Simulation summary

r2SCAN run on a-InGaZnO4 (cooling rate 3 K/ps), O atom (bonded to 2 Ga and 2 Zn at 1.91 to 2.14 Å), quenched sample no. 7, free of defects (remark: such values missed their lab check; a learned potential made the glass) finished: nuclear quadrupole coupling constant C_Q of ¹⁷O = 3.31 MHz, electric field gradient asymmetry parameter = 0.49
RPBE-D3//r2SCAN+rVV10 run on atomic Cl adsorbed on GaN(0001), with H on three in four of the top Ga atoms, coverage 0.95 per nm², reacted: on 1 Ga, H2 came loose from the slab, and in the surface 2 Ga-H bonds opened and 1 H-H bond formed (remark: not checked against measurements; the slab has an unscreened polarization field; other products may be lower) finished: ΔE_ads, reactive, from the gas phase (exothermic < 0) = -2.40 eV
r2SCAN run on Si, (N_Si + Zn_Si) complex, ground-state structure at each charge state q finished: relaxation volume for q = -1, E_F at the VBM = -19.6 Å³, relaxation volume in charge state -1 with the Fermi level at the conduction band minimum = -16.8 Å³, rate of change of the formation energy with equibiaxial tensile strain in (001), charge -1, Fermi level at the top of the valence band = 150 meV/%, strain derivative of the defect formation energy for uniaxial stress along [110] (tensile strain positive), charge state -1, E_F at the VBM, minimum over defect orientations = 48 meV/%, max. dE_f/dε over orientations (uniaxial stress ∥ [110], tensile ε > 0, q = -1, E_F = E_VBM) = 93 meV/%
rev-vdW-DF2 run on Al(acac) adsorbed on Rh(111), acac: acetylacetonate finished: shortest Al-Rh distance (adsorbate Al, surface Rh) = 2.42 Å, longest C-C bond length in the adsorbate = 1.49 Å, r(Al–O) within the adsorbate = 1.83 Å, r(C–O) within the adsorbate = 1.30 Å
DD-r2SCAN run on monoclinic Ga2O3, (Mg_Ga + V_O) complex, ground-state structure at each charge state q (remark: not checked against measurements) finished: relaxation volume for q = +1, E_F at the VBM = 6.8 Å³, relaxation volume in charge state +1 with the Fermi level at the conduction band minimum = 14.0 Å³, rate of change of the formation energy with equibiaxial tensile strain in (001), charge +1, Fermi level at the top of the valence band = -69 meV/%, strain derivative of the defect formation energy under uniaxial tension along [100], charge state +1, Fermi level at the VBM = 16 meV/%
PBEsol run on In-doped tetragonal (P42/nmc) HfO2 with In on 6.25% of cation sites and compensating vacancies on 1.56% of O sites, zero pressure, one Hf30In2O63 SQS (remark: not checked against measurements; the tetragonal cell is distorted, and is tetragonal only on average) finished: shortest lattice parameter of the pseudocubic cell = 5.056 Å, intermediate pseudocubic lattice constant = 5.080 Å, longest pseudocubic lattice parameter = 5.174 Å
DLPNO-CCSD(T)/CBS//B3LYP-D4 plus ωB97M-V/SMD solvation run on rupture of the Si–N linkage of Si(NH2)(OH)2–NHSiH3 (a molecular model of silicon nitride) on reaction with the F⁻ ion in water, 1 M etchant, 3 more waters treated explicitly, associative channel (remark: this method missed its lab check; in ωB97M-V/SMD it lies below a neighboring minimum, so is no barrier from that side) finished: Gibbs free energy of the fourth transition state (Si-N bond cleavage) relative to the separated reactants at 25 °C = 47.2 kJ/mol
PBEsol run on hydroxylated m-HfO2(-111) with 2.3 terminal and 2.3 bridging OH groups per nm², band of the W-O stretch of O bonded to W (mixed with the bend of OH bonded to two Hf; one mode per cell) at the reacting site after the step O-H* + WF6 → O-WF5* + HF, A_cell = 1.3 nm² (remark: not checked against measurements; the product may have lower forms) finished: I_IR per cell (E ⊥ surface) = 1.0 km/mol
RPBE at r2SCAN's lattice run on β-Si3N4, (C_N + Ge_Si) complex, charge -1, C1 symmetry, local vibrational mode: the only one finished: harmonic vibrational frequency = 1189 cm^-1
transition-state theory on r2SCAN+rVV10 run on methylated amorphous SiO2 with 2.8 Si-CH3/nm² and 1.4 OH/nm² (model of SiOCH), reaction O-H* + Ru(tmm)(CO)3 → O-Ru(CO)3(tmm·H)* (Ru(tmm)(CO)3 = tricarbonyl(trimethylenemethane)ruthenium) at a full inhibitor layer of 1,3-dimethylimidazol-2-ylidene (bound by IMe + H* → C5H9N2*; 0.7 per nm²), in-plane cell area 1.45 nm², pressure of the gas 10 Pa (remark: not checked against measurements; from a constrained structure, not a true saddle; one patch of a glass that a learned potential made; the slab may have a lower form; the true top may be higher; with estimated vibrations) finished: Arrhenius activation energy at 250 °C, relative to the adsorbed state = 0.96 eV, lg(A/s⁻¹) for the forward reaction of the adsorbed reactant, T = 250 °C = 13.1, log10[k(250 °C)/s⁻¹] for the adsorbed precursor state reacting = 3.8, log10 of the rate constant of the reverse reaction in s⁻¹ at 250 °C = 4.5, log10 of the one-way (forward) rate per site in s⁻¹ at 250 °C, with no reverse reaction = -5.4
r2SCAN+rVV10 run on clean AlN(10-10) surface, etch step *NH2 + *NH → *N + NH3(g) (NH3 forming from NH2 and a neighbouring NH; once the site has reacted with 3 HF), A = 0.93 nm² per surface cell (remark: not checked against measurements; a better way to the gas may need less; the initial surface may have a lower form) finished: effective barrier including desorption, defined as the largest rise from any state to a later state = 4.93 eV
ωB97M-V/SMD//B3LYP-D4 run on Si–Br bond cleavage by F⁻ in SiH2(SiH3)–Br (a cluster model of halogen-etched silicon) in aqueous solution, 1 M etchant, 3 more waters treated explicitly, associative channel (remark: this method missed its lab check; no saddle was found, so a constrained structure stands in for it) finished: activation free energy from the separated reactants to the first transition state (Si–F bond formation) at 25 °C = 30.7 kJ/mol, Gibbs free energy change ΔG on going from the separated reactants to the second TS (Si–Br scission) at 25 °C = -13.5 kJ/mol
TASK run on Heusler MgNi2In (Fm-3m) (remark: not checked against measurements) finished: product of bulk resistivity and electron mean free path, ρ₀λ, for constant mean free path = 7.59 ×10⁻¹⁶ Ω m²
r2SCAN run on oxygen solute at the Σ7 CSL symmetric tilt boundary (321)[-111] in fcc iridium, solute coverage of one atom per 0.83 nm² (remark: only its sign was checked against measurements) finished: Rice-Wang change in work of separation per solute atom, solute at its most stable site on either fracture surface (negative if embrittling) = -3.26 eV, work of separation with solute minus that without, per area (solute at the most stable site of either fracture surface) = -0.63 J m-2
rev-vdW-DF2//r2SCAN+rVV10 run on hydroxylated hexagonal La2O3(0001), with 10.0 OH per nm², (dimethylamino)trimethylsilane adsorbed, 1.20 nm² cell (remark: not checked against measurements; the slab has a lower form; the surface has many forms, and lower ones may exist) finished: adsorption energy for molecular (undissociated) adsorption, negative if favorable = -0.67 eV
optB88-vdW//rev-vdW-DF2 run on surface reaction Ru(CH2CHCHCH2)(ads) + O(ads) → Ru(ads) + CH2CHCHCH2O(ads) on Ru(10-15) (remark: the same calculation in rev-vdW-DF2 missed its lab check; an earlier saddle may be higher) finished: E_a relative to separately adsorbed reactants = 2.29 eV
r2SCAN molecular dynamics run on initially clean TiN(100) with 8.4 F atoms added per nm², recoil ejection of F from the surface, 0.71 nm² slab at 0 K, outermost F with 1 bond to substrate Ti, launched at 6.553 eV along the outward normal, single run finished: peak restoring force on F = 3.90 eV/Å, F height change z − z_0 at the peak restoring force = 0.53 Å, off-normal flight angle at the point of F escape = 3 degrees, in-plane kinetic energy of F on leaving the surface = 0.00 eV, slab KE as F clears the surface = 0.12 eV, largest slab-atom displacement at the moment the ejected F comes clear = 0.18 Å
PBEsol + Landauer transport run on tungsten-containing Σ = 7 (321)[-111] symmetrical tilt boundary in body-centred cubic Mo, on Mo sites, solute coverage 5.38 atoms/nm² (remark: the same calculation in r2SCAN missed its lab check on pure metals' clean boundaries; the solute hardly binds there; the solute's site lies off the boundary plane; may not be converged) finished: excess specific resistance relative to the clean boundary = 0.033 fΩ m², Sharvin-corrected specific resistance = 0.771 fΩ m², mean electron reflectivity = 48.7 %, Landauer conductance divided by cross-sectional area = 0.6318 ×10¹⁵ S/m²
r2SCAN+rVV10 run on a free-standing (-111) film of 3 cation layers cut from monoclinic (P21/c) Hf0.5Zr0.5O2, Hf and Zr in alternate planes, in-plane lattice relaxed, with areas as cut, bare (remark: not checked against measurements) finished: γ_surf (mean of both faces) = 1.38 J m-2, energy measured from that of the bulk P21/c monoclinic structure = 629.9 meV per cation, absolute vacuum-level difference between the two surfaces = 0.00 eV
optB88-vdW//rev-vdW-DF2 run on reaction MoF5* + SiH3* → MoF4* + SiH3F* on Si-terminated hexagonal MoSi2(10-11) (remark: the same calculation in rev-vdW-DF2 missed its lab check; the surface itself rearranges; the barrier may be too low, as DFT didn't follow the whole path) finished: E_a relative to separately adsorbed reactants = 0.91 eV
r2SCAN run on Cu (Fm-3m), substitutional Cl on the Cu site at the maximum of the generalized stacking fault energy (GSFE) curve for 1/6[11-2] slip on the (111) plane (remark: not checked against measurements) finished: E_seg at the site nearest the fault plane, negative for binding = -0.219 eV, change in fault energy per 1% of sites, estimated for a dilute random solid solution = -12.7 mJ/m²
r2SCAN+rVV10 run on RhAl(110)/Pca2_1-Hf0.5Zr0.5O2(001)/RhAl(110) heterostructure under short-circuit boundary conditions, 8 cation planes thick, ordered alloy, CsCl-type RhAl strained to fit the film, abrupt single-domain model, polarization counted from cubic fluorite, polarized from bottom to top, with one O moved from the film's outermost layer into the electrode at the bottom interface, one per 79 Å², neutral cell, planes counted from the interface that the polarization points away from (remark: not checked against measurements; an electrode reconstructed) finished: defect-induced band-edge shift in cation plane 7 (referenced to E_F) = -0.01 eV, defect-induced band-edge shift in cation plane 8 (referenced to E_F) = 0.00 eV
a mean-field microkinetic model on r2SCAN+rVV10//rev-vdW-DF2 (worse than guessing on published processes) run on thermal ABC-type ALD of NbSi2 (A = Nb(CH3)3Cl2, B = Si2Cl6, C = H2) on Si-terminated NbSi2(10-12), doses: 10 Pa for 2 s then 100 Pa for 10 s then 100 Pa for 10 s, with 5 s purges (remark: this model missed its lab check; the model has no sink for the precursor's carbon, so any that stays limits growth; some by-products' volatility is assumed; saturation is unsure, as dense layers rebuild the surface; self-limited growth, off the film's composition, with solid C favoured) finished: net Nb deposition per ALD cycle at 300 °C = 0.15 atoms/nm², net Si deposition per ALD cycle at 300 °C = 0.096 atoms/nm²
one-shot HSE06 on r2SCAN+rVV10 orbitals and geometries run on a free-standing (100) film of 4 cation layers cut from polar orthorhombic (Pca21) ZrO2, polar axis c, in-plane lattice relaxed, with areas as cut, bare (remark: not checked against measurements; the k-mesh can miss a band edge) finished: χ (from bulk CBM, face with higher E_vac) = 3.41 eV, electron affinity E_vac − E_C (bulk E_C, lower of the two faces' vacuum levels) = 3.03 eV
LDA run on polar orthorhombic (Pca21) HfO2 with Sc on 6.25% of the cation sites, compensating vacancies on 1.56% of the O sites and uncompensated vacancies on 3.12% of the O sites, stress-free, one quasi-random Hf30Sc2O61 cell, single domain, axis 1 the long one and 3 along the polarization as counted from fluorite (remark: not checked against measurements) finished: e33 = -1.62 C/m², e31 = -1.06 C/m², e32 = -1.27 C/m², e15 = -0.13 C/m², e24 = 0.66 C/m²
r2SCAN run on As1 Ga1 (F-43m), hydrostatic tensile loading finished: volumetric strain at 12% mean normal strain = 40.5 %, volumetric strain at 14% mean normal strain = 48.2 %, volumetric strain at 16% mean normal strain = 56.1 %, volumetric strain at 18% mean normal strain = 64.3 %
HSE06 on r2SCAN geometries run on amorphous oxide of Ga and Zn in the atomic ratio 1:5, Zn atom (bonded to 3 O and 1 H; to 4 O without the defect; 1.76 Å from the defect) at interstitial H (charge -1; as H on metal; nearest metals Zn at 1.7 Å, Zn at 1.8 Å, Zn at 2.6 Å, Zn at 3.3 Å and Zn at 3.3 Å) (remark: such values missed their lab check; a learned potential made the glass; usually not the lowest form at this charge) finished: C_Q(⁶⁷Zn) = -23.1 MHz
ωB97X-D3(BJ) run on gas-phase reaction SiH2I2 + CH3OH → SiH2IOCH3 + HI finished: distance between the Si and I atoms of the reacting bond in the first reactant = 2.41 Å, Mayer bond index for the Si-I bond that reacts in the first reactant = 1.18, q_Hirshfeld(Si) in the first reactant = 0.24 e, H–O interatomic distance for the bond undergoing reaction in the second reactant = 0.96 Å, H–O Mayer bond order in the second reactant (reacting bond) = 0.98
ωB97M-V//ωB97X-D3(BJ) run on gaseous FeOBr2, name: dibromooxoiron (remark: spin-contaminated) finished: cation relaxation energy (E_rearranged − E_neutral geometry) = -1.19 eV
HSE06+rVV10 on r2SCAN+rVV10 geometries run on one Sr atom on free-standing pristine monolayer 1H-MoS2, where it lands, in a periodic sheet of 81 atoms (remark: the spin state depends on the k-mesh) finished: HOMO level, with the atom-side vacuum level as zero = -3.32 eV, lowest unoccupied level relative to vacuum on the atom side = -3.08 eV
rev-vdW-DF2//r2SCAN+rVV10 run on OH-terminated amorphous Al2O3 (7.2 OH nm⁻²), reaction O-H* + Ru(C6H6)(chd) → O-Ru(C6H6)(chd·H)* (Ru(C6H6)(chd) = (benzene)(1,3-cyclohexadiene)ruthenium), slab cell with a surface area of 1.11 nm² (remark: r2SCAN+rVV10 missed its lab check on barriers; a lower path may exist; includes a surface proton's move; one patch of a glass that a learned potential made; other bonds change too; the slab has a lower form) finished: activation barrier from the adsorbed state = 0.90 eV
r2SCAN run on cubic Y2O3, (V_Y + H_i) complex, charge -2, on the Y site with 6 O at 2.25 to 2.33 Å, atom: Y with 6 O at 2.15 to 2.39 Å, 3.4 Å from the defect finished: ground-state q_Bader(Y) = 2.20 e, Y Bader charge variation ΔQ with respect to the perfect lattice = -0.01 e